First-principles data

r²SCAN gives Pb$_{4}$Cd$_{2}$Te$_{5}$Se (C2/m) ((001) in-plane biaxial strain of -1%) a volume of 31.5 Å³/atom. PBEsol predicts that Ru$_{3}$Ga (Fm$\bar{3}$m) has a lowest optical phonon at the zone centre (negative if imaginary) of 182.9 cm⁻¹. HSE06+D3(BJ) predicts that C$_{20}$H$_{17}$N$_{3}$O$_{3}$ (P1) (P = 1.5 GPa) has a theoretical band gap of 4.00 eV. PET-MAD-S 1.6 (machine-learned potential) predicts that TiPd$_{6}$Bi (P4/mmm) has a volume of 16.1 Å³/atom. r2SCAN+D3(BJ) predicts that CaZnAsI (R$\bar{3}$m) (+5.4% shear deformation between [1$\bar{1}$00] and [0001]) has a mean distance to the nearest neighbour of 2.788 Å, a shortest distance from Zn to its first shell of neighbours of 2.540 Å and a longest distance from Zn to its first shell of neighbours of 2.566 Å. PBEsol predicts that SnCl2F (I4/mmm) (at 6 GPa) has a volume of 25.8 Å³/atom. PBEsol predicts that BaSc$_{2}$Se$_{4}$O$_{12}$ (P$\bar{1}$) has a hole mass (harmonic mean over directions) of 1.675 m_e. HSE06 predicts that MnW3Co8 (P-4m2) (on the lattice of NbW3Co8) has a theoretical band gap of 0.00 eV. EAM (force field) predicts that Pd$_{2}$Cu$_{3}$ (I4/mmm) (remark: doubtful: it relaxed to a cell whose proportions differ from the given one's by over 8%) has a volume of 13.4 Å³/atom. M11 gives Cd$_{3}$Mg$_{3}$S$_{2}$Se$_{4}$ (P3m1) a theoretical smallest direct gap of 6.776 eV. LDA gives Ti$_{4}$CoNi$_{3}$Si$_{4}$ (Pm) ([010] axis strained by -4.5%, remaining dimensions unchanged) a density of states within about 0.4 eV of the Fermi level of 0.606 states/eV per atom. TPSS gives CaIr$_{2}$In$_{2}$ (I4/mmm) a density of states within about 0.2 eV of the Fermi level of 0.450 states/eV per atom. r2SCAN+rVV10 predicts that C6H4N2Se (P21/c) has a theoretical smallest direct gap of 3.482 eV. TASK gives double perovskite Sr$_{2}$AlTaO$_{6}$ (Fm$\bar{3}$m) (uniaxially strained by +2% along [110]) an onset of strong absorption (10 per μm) of 5.420 eV, a reflectance at 589 nm of 10.42 %, a refractive index at 589 nm of 1.953, an extinction coefficient at 589 nm of 0.000, a refractive index at 193 nm of 1.899 and an extinction coefficient at 193 nm of 1.422. HSE06 predicts that LiLa$_{2}$RuO$_{6}$ (C2/m) has a theoretical band gap of 2.27 eV. HSE06 gives Ca$_{2}$HfTiO$_{6}$ (I4/m) (uniaxially strained by +1.6% along [100]) a lattice constant c of 7.930 Å, a density of 5.536 g/cm³, a mean distance to the nearest neighbour of 2.058 Å, a shortest distance from Ti to its first shell of neighbours of 1.931 Å, a longest distance from Ti to its first shell of neighbours of 1.968 Å and a mean transverse strain of -0.390 %. PET-OMat-S (machine-learned potential) gives Sr$_{2}$RuPd$_{3}$Ga$_{4}$ (P$\bar{4}$m2) (remark: without LO-TO splitting) a top optical phonon of 225 cm-1. LDA predicts that rock-salt ThS (remark: doubtful) has a mean Fermi velocity of 5.528 10⁵ m/s. PBEsol gives Mn$_{3}$Co$_{5}$Pd$_{2}$ (P3m1) a density of states within about 0.2 eV of the Fermi level of 1.296 states/eV per atom, a spin polarisation near the Fermi level of -4.33 % and a largest spin moment on one atom of 1.807 μB. PBEsol gives Nb2Ga3 (Cmcm) a density of states within about 0.2 eV of the Fermi level of 0.479 states/eV per atom. LDA predicts that In$_{4}$Al$_{3}$Sb$_{7}$ (R3m) (R3m configuration, 29% heteroatomic pairs) (remark: doubtful: the gap is so narrow that the bands may be crossed or inverted) has a theoretical band gap of 0.11 eV. PBEsol predicts that CoNiAgCu (Pmm2) ([001] axis strained by +1%, remaining dimensions unchanged) has a density of states within about 0.2 eV of the Fermi level of 1.149 states/eV per atom, a mean Fermi velocity of 2.395 10⁵ m/s, a spin polarisation near the Fermi level of -65.29 %, a largest spin moment on one atom of 1.668 μB, an orbital moment of the most magnetic element of 0.121 μB and an energy relative to the unstrained cell of 0.890 meV/atom. HISS gives Sc$_{3}$Ag$_{3}$VS$_{8}$ (R$\bar{3}$m) a theoretical band gap of 0.00 eV. PET-OMat-S (machine-learned potential) predicts that TiMoAl$_{6}$ (C2/m) has a lowest optical phonon at the zone centre (negative if imaginary) of 166.3 cm⁻¹. HISS predicts that ZrRuCoMg (F-43m) (remark: doubtful: a missing or small moment may come from starting with too little spin, or none) has a density of states within about 0.2 eV of the Fermi level of 0.530 states/eV per atom and a mean Fermi velocity of 5.876 10⁵ m/s. LDA predicts that CaAu$_{2}$GeS$_{2}$Se$_{2}$ (C2) (remark: doubtful: it includes the strain energy of another functional's geometry) has an energy of formation of -0.61 eV/atom. PBEsol predicts that Ti$_{4}$Mn$_{3}$Fe (I4/mmm) (I4/mmm configuration, 42% heteroatomic pairs) has a volume of 12.6 Å³/atom. r²SCAN predicts that Ti$_{8}$Ni (I4/mmm) has a volume of 16.2 Å³/atom. B3PW91 predicts that Mg3Zn3S5Se (P1) (+2.4% uniaxial strain along [100]) has a theoretical band gap of 3.92 eV. WC gives LaO$_{2}$ (P4$_{2}$/mnm) (remark: doubtful: a missing or small moment may come from starting with too little spin, or none) a theoretical band gap of 0.00 eV. r²SCAN predicts that Nb$_{3}$SbC (Cmcm) has an energy of formation of -0.47 eV/atom. r²SCAN predicts that Ga$_{4}$AlN$_{2}$As$_{3}$ (R3m) ((0001) in-plane biaxial strain of -1%) has a lattice constant a of 3.635 Å, a lattice constant c of 45.75 Å, a density of 5.316 g/cm³, a mean distance to the nearest neighbour of 2.165 Å, a shortest distance from N to its first shell of neighbours of 1.949 Å and a longest distance from N to its first shell of neighbours of 2.163 Å.